Simulation summary

crystal	symmetry	case	method	distance between the Co-Si neighbours that the load stretches most (at 0% tensile strain) [Å]	distance between the Co-Si neighbours that the load stretches most (at 1.2% tensile strain) [Å]	distance between the Co-Si neighbours that the load stretches most (at 3% tensile strain) [Å]	distance between the Co-Si neighbours that the load stretches most (at 6% tensile strain) [Å]	distance between the Co-Si neighbours that the load stretches most (at 9% tensile strain) [Å]	distance between the Co-Si neighbours that the load stretches most (at 12% tensile strain) [Å]
CoSi2	Fm-3m	fluorite-type structure, in uniaxial strain normal to (110), lateral lattice held	r²SCAN	2.300	2.314	2.334	2.372	2.413	2.455